Calculated properties

## hydroxylated m-HfO2(-111) (2.3 terminal OH/nm², 2.3 bridging OH/nm²), MoCl5 adsorbed, 1.31 nm² cell
ωB97M-V//r2SCAN+rVV10 results
remark: not checked against measurements; includes a rearrangement of the surface
molecular ΔE_ads (negative for binding): -3.44 eV

## a-SiO2 with an OH site density of 4.1 sites/nm², H2 adsorbed on a full inhibitor layer of (dimethylamino)dimethyl(octyl)silane (bound by SiMe2(nOct)(NMe2) + H* → SiC10H23* + C2H7N; 2.8 per nm²), 1.45 nm² cell
optB88-vdW//r2SCAN+rVV10 results
remark: r2SCAN+rVV10 missed its lab check on layers' densities and losses; one patch of a glass that a learned potential made; the reference surface relaxed to a lower form; the slab has a lower form
molecular ΔE_ads (negative for binding): -0.07 eV

## clean TiN (100) facet, MoCl5 adsorbed on a full inhibitor layer of methanesulfonic acid (bound by MeSO3H → CH3SO3* + ½ H2; 5.6 per nm²), less one molecule per cell,, 1.78 nm² cell
optB88-vdW//r2SCAN+rVV10 results
remark: not checked against measurements; the adsorbed precursor is ionized, so this holds only at about one per cell
molecular ΔE_ads (negative for binding): -1.43 eV

## clean tungsten (110) surface, (cyclopentadienyl)tris(dimethylamido)hafnium adsorbed on a full inhibitor layer of butanethiol (bound by BuSH → C4H9S* + ½ H2; 6.1 per nm²), less one molecule per cell,, 1.48 nm² cell
optB88-vdW//r2SCAN+rVV10 results
remark: not checked against measurements; the reference layer relaxed to a lower form
molecular ΔE_ads (negative for binding): -0.84 eV